Computed values

compound  case  method  remark  result
reaction Ru(Me-amd)2(CO)2* → Ru(CH3NC(CH3)NCH2)(Me-amd)(CO)2* + H* on Ru(10-11)  Me-amd: N,N'-dimethylacetamidinate  RPBE//rev-vdW-DF2  this method puts whole depositions too far uphill  energy of reaction with all species adsorbed separately -0.25 eV
otherwise chlorine-covered silicon (001)-(2×1) surface  reaction BH3(g) → BH2* + H* (dissociative adsorption) at the two atoms of one dimer (bare Si and bare Si), 2.36 nm² simulation cell  rev-vdW-DF2//r2SCAN+rVV10  not checked against measurements  overall reaction energy, from the separated reactants to the product -2.10 eV
dissociation of adsorbed NH$_3$ into adsorbed NH$_2$ and H on Ir(111) at an EtCp precoverage of 1.2 nm⁻²  periodic surface cell of 1.61 square nanometres  RPBE//rev-vdW-DF2  not checked against measurements  energy of reaction with all species adsorbed separately 0.52 eV
the reaction (Cp)* → CHCHCHCHCH* on Ni(111)  -  r2SCAN+rVV10//rev-vdW-DF2  not checked against measurements  energy of reaction with all species adsorbed separately 0.49 eV
bare (110) facet of RuAl  etch step HCl(g) → Cl (on 2 Ru) + H (on 2 Ru) (HCl breaking its H-Cl bond), in-plane supercell area: 1.00 nm2  RPBE//r2SCAN+rVV10  not checked against measurements; a state may be no true minimum; its electronic state is in doubt; r2SCAN+rVV10's magnetism here may be an artefact  reaction energy ΔE$_r$ from the isolated reactants to the product -1.53 eV
a-HfO$_2$ slab with 6.7 surface OH per nm²  reaction [C4H10N]* + HfCp(NMe2)3 → NMe2* + [C4H10N]Hf(C5H5)(NMe2)2 (HfCp(NMe2)3 = (cyclopentadienyl)tris(dimethylamido)hafnium) at a full inhibitor layer of butylamine (bound by BuNH2 + OH* → C4H10N* + H2O; 4.2 per nm²), less one molecule per cell,, 1.19 nm² periodic slab model  ωB97M-V//r2SCAN+rVV10  not checked against measurements; one patch of a glass that a learned potential made  reaction energy including product desorption, relative to the separated reactants 0.33 eV
dissociation step CNH$_2$(ad) → NH$_2$(ad) + C(ad) on δ-Ni$_2$Si(100) with nickel termination (unit cell with b < a < c)  -  rev-vdW-DF2  not checked against measurements  energy of reaction with all species adsorbed separately -0.02 eV
otherwise bare Ge(001)-2×1 with a single-atomic-layer Si termination  reaction Cl* + H* → HCl(g) (recombinative desorption) at neighbouring atoms of two dimers in one row (Si-Cl and Si-H), 2.56 nm² simulation cell  rev-vdW-DF2//r2SCAN+rVV10  not checked against measurements; a state with two lone dangling bonds may have a lower, spin-polarized form  reaction energy ΔE$_r$ to the isolated products 2.27 eV; energy change of reaction up to the adsorbed products 1.94 eV; E$_{des}$ (product) 0.34 eV
CoH* dissociation to Co* and H* on the Co(0001) surface  -  RPBE//rev-vdW-DF2  this method puts whole depositions too far uphill  energy of reaction with all species adsorbed separately -0.32 eV
CH$_3$CH(CH$_3$)OH(ads) → CH$_3$CH(CH$_2$)OH(ads) + H(ads) on the Mo(110) surface  -  rev-vdW-DF2  not checked against measurements  energy of reaction with all species adsorbed separately -0.52 eV
surface decomposition of CH$_3$NC(CH$_2$)NCH$_3$* to CH$_3$NC(CH$_2$)NCH$_2$* + H* on the Si termination of NiSi$_2$(111)  -  RPBE//rev-vdW-DF2  not checked against measurements  energy of reaction with all species adsorbed separately 0.36 eV
a-Al$_2$O$_3$ slab with 7.2 surface OH per nm²  reaction C4H12NOSi* + H2 → C4H13NOSi + H* at a full inhibitor layer of bis(dimethylamino)dimethylsilane (bound by SiMe2(NMe2)2 + H* → SiC4H12N* + C2H7N; 1.8 per nm²), 1.11 nm² periodic slab model  ωB97M-V//r2SCAN+rVV10  r2SCAN+rVV10 missed its lab check on layers' densities and losses; one patch of a glass that a learned potential made; the slab has a lower form  reaction energy from the separated reactants to the adsorbed products 1.69 eV; reaction energy including product desorption, relative to the separated reactants 2.36 eV; byproduct desorption energy, E$_{des}$ 0.67 eV
hydrogenated amorphous SiCN with 39 atomic percent hydrogen (simulated as Si$_{36}$N$_{22}$C$_{28}$H$_{54}$)  reaction Si-C + HF → Si-F + H-C of one molecule with one Si-C bond, one bond chosen for a low TS, 1.92 Å long, coordination 2 N + 2 C at the attacked Si and 1 H + 3 Si at the leaving C, angles to the bond at that C 93°, 102°, 146°  PBE0-D3(BJ) on r2SCAN+rVV10 geometries  the same calculation in r2SCAN+rVV10 missed its lab check on reaction energies; the glass is a bond-switching model  reaction energy ΔE referenced to the isolated molecule and the bare glass, negative if favorable -1.67 eV
cyclo[CH(CH$_3$)CH$_2$CH$_2$CH$_2$CH$_2$]* + * → cyclo[C(CH$_3$)CH$_2$CH$_2$CH$_2$CH$_2$]* + H* over Rh(111)  -  r2SCAN+rVV10//rev-vdW-DF2  not checked against measurements; the slab's lower magnetic state isn't used  energy of reaction with all species adsorbed separately -0.07 eV
SiCl$_4$* → SiCl$_3$* + Cl* step on the Si-terminated PtSi(011) slab (axes b < a < c)  -  optB88-vdW//rev-vdW-DF2  not checked against measurements  energy of reaction with all species adsorbed separately -1.45 eV
a-AlN  reaction Al-N + H2O → Al-OH + H-N of one molecule with one Al-N bond, 2 typical bonds, averaged  r2SCAN on r2SCAN+rVV10 geometries  the same calculation in r2SCAN+rVV10 missed its lab check on reaction energies; a learned potential made the glass; the search is unsure in glasses with a metal; many such bonds gave no path; at some sites the attacked bond doesn't fully break  reaction energy ΔE referenced to the isolated molecule and the bare glass, negative if favorable 1.13 eV
decomposition of adsorbed MoOBr$_4$ to adsorbed MoOBr$_3$ and adsorbed Br on the silicon-terminated (10-11) face of hexagonal MoSi$_2$  -  rev-vdW-DF2  this method puts whole depositions too far uphill; the surface itself rearranges  energy of reaction with all species adsorbed separately -1.07 eV
surface decomposition of C$_2$H$_4$* to CH$_2$CH* + H* on the Si termination of NbSi$_2$(10-12)  -  r2SCAN+rVV10//rev-vdW-DF2  not checked against measurements  energy of reaction with all species adsorbed separately -0.25 eV
the reaction NH* → H* + N* on Si-terminated Mo5Si3(110)  -  RPBE//rev-vdW-DF2  not checked against measurements  energy of reaction with all species adsorbed separately 0.23 eV
*Si$_2$H$_6$ + *Br → *SiH$_3$SiH$_2$ + *HBr on W(110)  -  optB88-vdW//rev-vdW-DF2  not checked against measurements; an adsorbate has partly split  energy of reaction with all species adsorbed separately 2.16 eV
SiH$_2$SiH$_2$* dissociation to 2 SiH$_2$* on the Si termination of TaSi$_2$(10-12)  -  rev-vdW-DF2  not checked against measurements; an adsorbate has partly split  energy of reaction with all species adsorbed separately -0.17 eV
hydrogenated amorphous silicon-carbon alloy (a-SiC:H) with 42 at.% H (model composition Si$_{40}$C$_{44}$H$_{60}$)  reaction Si-Si + H2O → Si-OH + H-Si of one molecule with one Si-Si bond, cleaving one typical 2.41 Å bond, attacked Si center with 3 C and 1 Si ligands, leaving Si with 3 C and 1 Si, angles to the bond at the leaving atom 100°, 104° and 118°  r2SCAN on r2SCAN+rVV10 geometries  the same calculation in r2SCAN+rVV10 missed its lab check on reaction energies; the glass is a bond-switching model  reaction energy ΔE referenced to the isolated molecule and the bare glass, negative if favorable -0.10 eV
amorphous Na2Si2O5  reaction Na-O + H2O → Na-OH + H-O of one molecule with one Na-O bond, lowest found in a search over such bonds  PBE0-D3(BJ) on r2SCAN+rVV10 geometries  the same calculation in r2SCAN+rVV10 missed its lab check on reaction energies; a learned potential made the glass; the search is unsure in glasses with a metal; the product is barely a minimum  reaction energy ΔE referenced to the isolated molecule and the bare glass, negative if favorable -0.97 eV
amorphous TiO2 with 4.1 OH per nm²  reaction O-H* + Ru(chd)(CO)3 → O-Ru(CO)3(chd·H)* (Ru(chd)(CO)3 = tricarbonyl(1,3-cyclohexadiene)ruthenium), 1.46 nm² cell  rev-vdW-DF2//r2SCAN+rVV10  not checked against measurements; one patch of a glass that a learned potential made  reaction energy from the separated reactants to the adsorbed products -0.82 eV